Simulation summary

## Mg₆Pd₂Ga (space group P3̄m1)
DFT-PBEsol results
remark: without LO-TO splitting
highest zone-center phonon: 306 cm-1

## TiMoZn₄ (space group P4/mmm)
DFT-HSE06 results
remark: without LO-TO splitting
highest zone-center phonon: 234 cm-1

## In2Ge2ScGaTe6 (space group C2)
PET-MAD-S 1.6 (machine-learned potential) results
remark: without LO-TO splitting
highest zone-center phonon: 192 cm-1

## AgSeF₆ (space group Fm3̄m)
PET-MAD-S 1.6 (machine-learned potential) results
remark: without LO-TO splitting
highest zone-center phonon: 444 cm-1

## WTiSi3C5 (space group P3m1), -1.6% uniaxial strain along [11-20]
SevenNet-l3i5 (machine-learned potential) results
remark: without LO-TO splitting
highest zone-center phonon: 821 cm-1

## ordered GaP₀.₈As₀.₂ (space group I4̄m2)
DFT-PBEsol results
remark: without LO-TO splitting
highest zone-center phonon: 378 cm-1

## Ba₂RuInO₆ (space group Fm3̄m), +1.5% biaxial strain in (111), no Poisson relaxation
DFT-PBEsol results
remark: not the ground state; without LO-TO splitting
highest zone-center phonon: 725 cm-1

## W₃VCN (space group Imm2), +3% equibiaxial strain in (010)
PET-MAD-S 1.6 (machine-learned potential) results
remark: without LO-TO splitting
highest zone-center phonon: 684 cm-1

## HfNiAg (space group I4mm)
PET-OMat-S (machine-learned potential) results
remark: without LO-TO splitting
highest zone-center phonon: 185 cm-1

## MgZn2S2Te (space group Imm2)
PET-OMAD-S (machine-learned potential) results
remark: without LO-TO splitting
highest zone-center phonon: 344 cm-1

## ZrAl₂Si (space group I4/mmm)
SevenNet-l3i5 (machine-learned potential) results
remark: without LO-TO splitting
highest zone-center phonon: 360 cm-1

## PbCdSe₂ (space group R3̄m)
DFT-PBEsol results
remark: without LO-TO splitting
highest zone-center phonon: 152 cm-1

## Nb₅Pt (space group Cmmm)
DFT-HSE06 results
remark: without LO-TO splitting
highest zone-center phonon: 245 cm-1

## PdAl₂ (space group Fm3̄m)
optB88-vdW results
remark: without LO-TO splitting
highest zone-center phonon: 265 cm-1

## YNiCdSi₂ (space group I4̄m2), at the lattice parameters of YNiZnSi₂
MACE-MPA-0 (machine-learned potential) results
remark: without LO-TO splitting
highest zone-center phonon: 540 cm-1

## 2H-Au, under uniaxial strain of -1% in the [112̄0] direction
EAM (force field) results
remark: without LO-TO splitting
highest zone-center phonon: 127 cm-1

## W₅Mo₄ (space group I4/mmm), -3% equibiaxial strain in (100)
DFT-PBEsol results
remark: without LO-TO splitting
highest zone-center phonon: 270 cm-1

## AgIr₂CuAl₄ (space group P4mm)
DFT-PBEsol results
remark: without LO-TO splitting
highest zone-center phonon: 411 cm-1

## PdGeS₄ (space group P2/m), under 4 GPa
DFT (LDA) results
remark: without LO-TO splitting
highest zone-center phonon: 361 cm-1

## B₂CSe (space group I4̄2d)
SevenNet-l3i5 (machine-learned potential) results
remark: without LO-TO splitting
highest zone-center phonon: 870 cm-1

## SbGeSi6 (space group R3)
DFT-PBEsol results
remark: without LO-TO splitting
highest zone-center phonon: 457 cm-1

## BeZn₃S₂Se₂ (space group Cmm2), +1% equibiaxial strain in (001)
DFT-PBEsol results
remark: without LO-TO splitting
highest zone-center phonon: 477 cm-1

## GaAl₂Sb₃ (space group I4̄m2), under 1 GPa
DFT-PBEsol results
remark: without LO-TO splitting
highest zone-center phonon: 340 cm-1

## Sc₄S (space group R3̄m), under 2 GPa
DFT-HSE06 results
remark: without LO-TO splitting
highest zone-center phonon: 353 cm-1

## LiCu₂Si (space group Fm3̄m)
PET-OMat-S (machine-learned potential) results
remark: without LO-TO splitting
highest zone-center phonon: 424 cm-1

## Zr₂MoAu (space group P4/mmm), under +1.5% shear between [100] and [001]
DFT-r2SCAN results
remark: without LO-TO splitting
highest zone-center phonon: 229 cm-1

## ScRhPtPd (space group Pmmm)
MACE-MPA-0 (machine-learned potential) results
remark: without LO-TO splitting
highest zone-center phonon: 211 cm-1

## C15 TaV₂, +1.6% equibiaxial strain in (111)
DFT-HSE06 results
remark: without LO-TO splitting
highest zone-center phonon: 326 cm-1

## TaTiSi (space group I4/mmm)
DFT-PBEsol results
remark: without LO-TO splitting
highest zone-center phonon: 413 cm-1

## Y₄Cu₄O₄SSe₃ (space group P4mm)
DFT-PBEsol results
remark: without LO-TO splitting
highest zone-center phonon: 596 cm-1

## CaHN (space group Pnma)
DFT-PBEsol results
remark: without LO-TO splitting
highest zone-center phonon: 3231 cm-1

## B₃AlSb₄ (space group Pm)
DFT-PBEsol results
remark: without LO-TO splitting
highest zone-center phonon: 581 cm-1